Calculated properties

With r2SCAN, we obtain for Ge on C's site next to O on C's site in C in Fd-3m (charge -1, C1 symmetry) a bond length O-C (at the defect) of 1.302 Å and a net spin moment of 1 μB.
Calculations on an H atom (neighbours Zn at 1.68 Å (which has 4 O), Ga at 1.80 Å (5 O); nearest O at 2.51 and 2.53 Å) at interstitial H (charge -1; as H on metal; nearest metals Zn at 1.7 Å, Ga at 1.8 Å, Zn at 3.1 Å, Zn at 3.2 Å and Ga at 3.2 Å) in amorphous gallium zinc oxide with an atomic Ga:Zn ratio of 1:1 with LAK on r2SCAN geometries (remark: such values missed their lab check, which had only other elements; a learned potential made the glass; usually not the lowest form at this charge) yield a quadrupole coupling C_Q of ²H of 0.047 MHz and a field-gradient asymmetry η of 0.65.
With r2SCAN, we obtain for Cr solute at the Σ5(310)[001] STGB in fcc Cu (area per solute atom of 0.81 nm²) (remark: only its sign was checked against measurements) a Rice-Wang change in the work of separation per solute atom (negative if embrittling) (solute at its most stable site on either fracture surface) of 0.45 eV and a change in the work of separation per area (solute at its most stable site on either fracture surface) of 0.09 J/m².
Calculations on C on Si's site next to S on C's site in 4H-SiC in P63mc (4H polytype, charge +1, Cs symmetry) with HSE06 at r2SCAN's lattice yield a mean distance from C to 3 C neighbours (for the defect's C) of 1.574 Å.
With r2SCAN on r2SCAN+rVV10 geometries, we obtain for a surface O atom (bonded to 2 Hf, and to C of the adsorbate; 0.1 Å above the adsorbate-free surface's top heavy atom; O-Hf 2.17 to 2.30 Å, O-adsorbate C 1.31 Å) beside reacted hexafluorobutadiene (split into C4F4 (on Hf and O) and 2 × F (on Hf)) on clean (001) face of HfO$_{2}$ in the monoclinic phase (at a coverage of 0.95/nm²) (remark: the surface is metastable, as it has a lower form; other products may be lower) a Bader charge of O (ground state) of -1.28 e and a Bader charge of O (with the core hole, counting its charge) of -0.76 e.
With ωB97M-V/SMD//B3LYP-D4, we obtain for the first TS of aqueous water attack cleaving the Si-N bond of the silicon nitride model cluster Si(OH)$_{3}$-NHSiH$_{3}$ (6 further explicit waters, in pure water, associative path; at this point: Si-O forms) a Si-N Wiberg bond order (bond to the leaving group) of 0.45, an intrinsic atomic orbital charge on the central Si of 1.83 e, an intrinsic atomic orbital charge on the leaving N of -0.94 e and a Si-O Wiberg bond order (forming bond) of 0.22.
With transition-state theory on rev-vdW-DF2//r2SCAN+rVV10, we obtain for the reaction O-GeF3* + H2O → O-GeF2(OH)* + HF (co-reactant's ligand exchange; following O-H* + GeF4 → O-GeF3* + HF; the grafted Ge is bonded to one O of the surface) on α-cristobalite SiO$_{2}$(101) with a single-silanol density of 4.9 nm⁻² (in-plane supercell area of 1.63 nm²) (remark: r2SCAN+rVV10 missed its lab check on barriers; a higher saddle may lie on the way; the products lie above the transition state) a log10 of the rate constant of crossing the barrier in s⁻¹ (from the adsorbed state, 400 °C) of 10.0.
With r2SCAN+rVV10, we obtain for one HCl molecule on free-standing monolayer h-BN with a 13-atom hole (the three rings about one B) whose 9 rim atoms each carry one H a zero-point correction to the energy relative to the free gas (at the transition state for passing through) of 0.027 eV.
With G0W0@ωB97X-D3(BJ)//ωB97X-D3(BJ), we obtain for gaseous Cr(CO)4(NMe3) (name: tetracarbonyl(trimethylamine)chromium) (remark: not checked against measurements) a binding energy of occupied level 19 (counted from the highest, with levels of like energy grouped) of 18.7 eV, a binding energy of occupied level 20 (counted from the highest, with levels of like energy grouped) of 21.0 eV, a binding energy of occupied level 21 (counted from the highest, with levels of like energy grouped) of 24.1 eV, a binding energy of occupied level 22 (counted from the highest, with levels of like energy grouped) of 29.9 eV and a binding energy of occupied level 23 (counted from the highest, with levels of like energy grouped) of 33.6 eV.
With r2SCAN ΔSCF on r2SCAN+rVV10 geometries, we obtain for a Cl atom (bonded to Mo; Cl-Mo 2.29 Å) of intact adsorbed MoCl5 on (2×2) phase of fcc-site O on Ir(111) at 1/4 ML coverage (at a coverage of 0.98/nm²) (remark: its lab check passed, but had no case like this; may be in another magnetic state; at best metastable, as a reacted form is lower; a bond of the surface opens) a core-level Cl 2p3/2 binding energy (from the Fermi level, calibrated to one measured line) of 197.05 eV.
Calculations on the protonolysis reaction GeHF$_{3}$(g) + HF(g) → GeF$_{4}$(g) + H$_{2}$(g) with r2SCAN-D4//ωB97X-D3(BJ) yield a reaction enthalpy at 298 K of -42.8 kJ/mol.
Calculations on Sb on La's site in hexagonal La2O3 in P-3m1 (charge -1, spin 1/2, about Cs symmetry, nucleus: O with 1 Sb at 2.04 Å and 3 La at 2.44 to 2.46 Å, 2.04 Å from the atom with the most spin) with HSE06 (remark: this charge is never the stable one) yield a principal ¹⁷O hyperfine value (smallest in size) of -0.96 MHz, a principal ¹⁷O hyperfine value (middle in size) of -1.68 MHz, a principal ¹⁷O hyperfine value (largest in size) of -22.1 MHz and a core-polarization part of the isotropic ¹⁷O hyperfine coupling of 5.13 MHz.
Calculations on Ag_i in a-SiCN:H ([H] = 39 at.%) (total charge +1, E$_{F}$ halfway between the band edges, sample mean over cells with the metal at each cell's lowest-energy site) with PBEsol on r2SCAN geometries (remark: not checked against measurements; the glass is a bond-switching model; the glass settled further in some cells) yield a solution energy (against bulk Ag) of 2.15 eV and a solution energy (against a free Ag atom) of -0.94 eV.
Calculations on a surface O atom (bonded to 2 Al, and to C of the adsorbate; 0.2 Å above the adsorbate-free surface's top heavy atom) beside intact adsorbed COS on clean α-Al$_{2}$O$_{3}$(0001) (at a coverage of 0.73/nm²) with r2SCAN ΔSCF on r2SCAN+rVV10 geometries (remark: its lab check passed, but had no case like this) yield a core-level O 1s binding energy (from the vacuum level of the adsorbate-free surface, calibrated to one measured line) of 538.20 eV, a core-level O 1s binding-energy shift (relative to the substrate's own line) of 2.86 eV, an initial-state part of the O 1s shift (relative to the substrate's own line) of 2.69 eV and a final-state (screening) part of the O 1s shift (relative to the substrate's own line) of 0.17 eV.
With finite-field PBEsol, we obtain for those unreacted N-H bonds that were held in place (16 per cell) around the step N-H* + HfCl4 → N-HfCl3* + HCl on β-Si$_{3}$N$_{4}$(0001) covered with NH$_{2}$ (6.0 nm⁻²) and NH (6.0 nm⁻²) (in-plane cell area of 1.5 nm²) (remark: not checked against measurements; the product may have lower forms; each bond is taken as a local mode) a summed infrared intensity of their stretches (after the step, field normal to the surface) of 124 km/mol.
With RPBE on r2SCAN geometries, we obtain for Cr diffusion by exchange with a vacancy in MoC in P-6m2 (occupying the Mo lattice site, associated with a missing Mo atom) a magnetic moment of Cr (at the transition state) of 0.34 μB.
With HSE06, we obtain for the F-decorated V_O near the interface of SiO$_{2}$ on Si$_{0.5}$Ge$_{0.5}$(001) strained to match Si (0.3 angstroms inside the Si$_{0.5}$Ge$_{0.5}$ from interface 1) (remark: one site in one model; a metastable level; this method missed its lab check) a transition level above valence band of Si0.5Ge0.5 (+1/0) of 0.50 eV and a transition level above valence band of Si0.5Ge0.5 (0/-1) of 0.37 eV.
Calculations on a shorted parallel-plate capacitor made of (0001)-oriented WZ Al$_{0.67}$Sc$_{0.33}$N and (111)-oriented, titanium-terminated TiN electrodes (8 cation planes thick, ordered alloy with zigzag chains of the rarer cation, rock-salt TiN strained to fit the film, abrupt single-domain model, with 1 N removed and 1 O added for each outermost cation at its top interface, polarized away from the top interface) with r2SCAN+rVV10 (remark: not checked against measurements; the electrode is strained by up to 5.6%) yield an out-of-plane polarization in the film's middle as a share of the bulk's of 104 %.
Calculations on an In atom (bonded to 4 O at 2.08 to 2.29 Å and 1 In at 3.00 Å; 2.0 Å from the defect's centre; 6.0 Å into the amorphous InGaZnO4 from the other interface) at an O vacancy (charge 0; 6.4 Å into the amorphous InGaZnO4 from the interface) in a stack of all-amorphous Al$_{2}$O$_{3}$-on-InGaZnO$_{4}$ stack with PBEsol ΔSCF on HSE06 geometries (remark: atoms' shifts narrowly missed their lab check; one small model of the interface) yield a core-level In 3d binding-energy shift (relative to the mean line inside the amorphous InGaZnO4 without the defect) of -0.25 eV, an initial-state part of the In 3d shift (relative to the mean line inside the amorphous InGaZnO4 without the defect) of 0.34 eV and a final-state (screening) part of the In 3d shift (relative to the mean line inside the amorphous InGaZnO4 without the defect) of -0.59 eV.
With HISS, we obtain for an O vacancy with added N near the interface of amorphous Al2O3 on bixbyite In2O3(001) (7.3 Å into the bixbyite In2O3 from interface 1) (remark: one site in one model; the defect moves or rebonds away from this site; an unsure charge correction; not checked against measurements) a passivation reaction energy (negative if exothermic) exchanging atoms with N2 molecules (Fermi level at mid-gap of bixbyite In2O3) of 2.83 eV.
With HSE06 (partly with r2SCAN force constants) + T-matrix, we obtain for a substitutional Sr impurity in Ge (-2 charge state, Sr relaxes to an interstitial-like position next to the vacated site) (remark: not checked against measurements; from a small supercell, whose images affect the defect strongly; rough, as an atom is too loosely held to be harmonic) a lowest resonant phonon-scattering frequency (sharp or broad, from the scattering phase shifts) of 0.62 THz.
Calculations on CCCC(CF)O* dissociating to CCCC(C)O* + F* on Al/Cu-terminated η2-CuAl(001) (b < c < a) with harmonic transition-state theory on r2SCAN+rVV10//rev-vdW-DF2 (remark: the same calculation in rev-vdW-DF2 missed its lab check on barriers; the surface itself rearranges) yield a log10 of the forward rate constant in s⁻¹ (200 °C) of 12.3, a log10 of the forward rate constant in s⁻¹ (300 °C) of 12.5, a log10 of the forward rate constant in s⁻¹ (400 °C) of 12.7 and a log10 of the backward rate constant in s⁻¹ (300 °C, per site at unit coverages) of -8.1.
With r2SCAN, we obtain for an O atom (bonded to 1 In and 3 Zn; 3.36 Å from the defect) at an O vacancy holding one H (charge +1; as H on metal; the missing O was bonded to 1 In and 2 Zn; nearest metals Zn at 1.8 Å, In at 2.0 Å, Zn at 2.6 Å, Zn at 3.4 Å and Zn at 3.4 Å) in amorphous In-Ga-Zn-O (In:Ga:Zn = 2:1:3) (remark: such values missed their lab check; a learned potential made the glass) a quadrupole coupling C_Q of ¹⁷O of 2.70 MHz and a field-gradient asymmetry η of 0.30.
Calculations on the formation of RuO$_{2}$(GeH$_{3}$O)(OH) from RuO$_{4}$ and GeH$_{4}$ via gas-phase addition with PBE0-D3(BJ)//ωB97X-D3(BJ) (remark: not checked against measurements) yield an activation enthalpy at 298 K (from separated reactants, singlet path) of 14.2 kJ/mol.